{"formula": "Os/Co2/Re1/Ag1 at −0.8% strain", "xc": "PBEsol", "strain energy of magnet and cap [J/m²]": 1.49}
{"formula": "NdLuO2Se", "sg": "Pnnm", "case": "(011) surface", "xc": "r2SCAN", "surface energy [J/m²]": 0.78}
{"formula": "Tl2Zn3Se4", "sg": "P-4m2", "xc": "r²SCAN+rVV10", "theoretical band gap [eV]": 0.91}
{"formula": "solute Sb in host Ir (T = 700 °C, +0.5 GPa applied)", "xc": "PBEsol", "remark": "positive pressure is hydrostatic tension", "solute-vacancy binding energy [eV]": 0.683, "solute's relaxation volume [Å³]": 5.04, "attempt frequency [THz]": 2.22}
{"formula": "Pr2FeCoSi6", "sg": "P4mm", "xc": "r2SCAN", "energy of formation [eV per atom]": -0.52}
{"formula": "antimony in silver at 228°C", "xc": "PBEsol", "solute-vacancy binding energy [eV]": 0.222, "exchange barrier [eV]": 0.509, "solute's relaxation volume [Å³]": 6.74}
{"formula": "ZrO2: monoclinic ZrO2 with 1 C and 2 Y added, and 2 Zr removed, structure 665d52", "xc": "Our DFT code (PBEsol)", "energy from the start [eV]": -0.31}
{"formula": "Si: silicon with 3 Si and 1 H added, in charge state +1, structure b240b1", "xc": "Our DFT code (PBEsol)", "energy from the start [eV]": 0.35}
{"formula": "3R-CuGaO2", "case": "(01-12) face", "xc": "HSE06, with the vacuum from r²SCAN+rVV10", "ionisation energy by HSE06 [eV]": 5.79, "electron affinity by HSE06 at the most stable face [eV]": 3.29}
{"formula": "Au(100)|ZnO|NiO|MgO at +0.6% strain", "xc": "VASP (PBE+U)", "work function [eV]": 3.70, "ordering energy [meV]": 54.4, "work of separation [J/m²]": 0.281}
{"formula": "Ni3SnSi", "sg": "P-6m2", "xc": "r2SCAN", "volume [Å³ per atom]": 13.3}
{"formula": "CeNi2Ge2", "sg": "I4/mmm", "xc": "r2SCAN", "largest atomic moment [μB]": 0.80, "magnetisation [T]": 0.00, "size of the spin polarisation at Fermi level [%]": 0.0, "lead of parallel spins over the best other order [meV per magnetic atom]": -8}
{"formula": "Al3Li with 3% Ru for Al", "xc": "PBE", "antiphase boundary energy on the glide plane [mJ/m²]": 67, "antiphase boundary energy on the cross-slip plane [mJ/m²]": 69, "change of the lattice constant by the solute [%]": -0.723, "site-exchange energy [eV]": -0.42}
{"formula": "threefold vacancy beside Ti and Y in polar HfO2 at Δμ(O) = −4.5 eV", "xc": "VASP (HSE06 single points, Freysoldt)", "remark": "Fermi level 2 eV below the conduction edge", "formation energy [eV]": 1.87}
{"formula": "monoclinic ScOF", "sg": "P21/c", "case": "(111) surface", "xc": "r2SCAN", "surface energy [J/m²]": 0.95}
{"formula": "HgSnF6", "sg": "R-3", "xc": "rev-vdW-DF2", "net moment [μB per atom]": 0.00}
{"formula": "Ge:Ga ([Ga] = 10^19.8 cm⁻³) grown at 820 °C", "xc": "VASP (PBEsol with hybrid band edges)", "remark": "in holes, at the solubility limit", "log10 of the doping limit per cm³": 20.60}
{"formula": "Cs2W3P3", "sg": "P-6m2", "case": "(10-10) face", "xc": "PBE", "surface energy [J/m²]": 0.29}
{"formula": "LiGaSi2N4", "sg": "Pm", "case": "(110) face", "xc": "r2SCAN", "remark": "may be polar", "surface energy [J/m²]": 2.05}
{"formula": "MgO: MgO with 1 C and 2 H added, and 1 Mg removed, in charge state +2, structure 32c488", "xc": "Our DFT code (PBEsol)", "energy from the start [eV]": -0.04}
{"formula": "KBaSb", "sg": "P63/mmc", "xc": "HSE06", "theoretical least direct gap [eV]": 1.02}
{"formula": "LaUSe2", "sg": "R-3m", "xc": "r2SCAN", "remark": "the magnetic order is undecided", "largest atomic moment [μB]": 2.72, "magnetisation [T]": 0.34, "size of the spin polarisation at Fermi level [%]": 19, "lead of parallel spins over the best other order [meV per magnetic atom]": 0.0}
{"formula": "RbYNi4As4", "sg": "P4/nmm", "case": "(001) face, alternative slab cut, spin polarization off", "xc": "r2SCAN", "surface energy [J/m²]": 0.53}
{"formula": "NaAlS2", "sg": "R-3m", "xc": "r2SCAN", "volume [Å³ per atom]": 17.8}